Computed values

Task: estimate the r2SCAN+rVV10 result for Sc-substituted polar orthorhombic Hf₀.₅Zr₀.₅O₂ with Sc on 6.25% of cation sites, having compensating vacancies on 1.56% and uncompensated vacancies on 3.12% of its O sites (stress-free, one quasi-random Hf15Zr15Sc2O61 cell, single domain, axis 1 the long one and 3 along the polarization as counted from fluorite) (remark: not checked against measurements).
Answer: elastic constant C44 84 GPa, elastic constant C55 84 GPa and elastic constant C66 117 GPa

Task: estimate the transition-state theory on HSE06-D3(BJ)//r2SCAN+rVV10 result for the reaction N-H* + Hf(OiPr)4 → N-Hf(OiPr)3* + iPrOH (Hf(OiPr)4 = tetraisopropoxohafnium) at a full inhibitor layer of acetic acid (bound by AcOH + NH2* → C2H3O2* + NH3; 4.3 per nm²) on a-Si₃N₄ with an areal density of 4.3 per nm² for NH₂ and 4.3 per nm² for NH (1.16 nm² cell, gas at 10 Pa) (remark: not checked against measurements; crowded by its periodic images; its edge-sharing tetrahedra may be unusually reactive; one patch of a glass that a learned potential made; the slab has a lower form; with estimated vibrations).
Answer: Arrhenius activation energy of the reaction from the adsorbed state (250 °C) 1.76 eV and log10 of the rate constant of the reaction from the adsorbed state in s⁻¹ (250 °C) -3.8